DFT results

| compound | symmetry | system | theory | ionisation energy [eV] |
|---|---|---|---|---|
| SiTe | Cmc2<sub>1</sub> | nanosheet, 2-layer slab | HISS+SOC | 5.06 |
| Al2NP | Pmc21 | (110) surface, 6.0 Å film | hybrid DFT (HSE06) | 6.07 |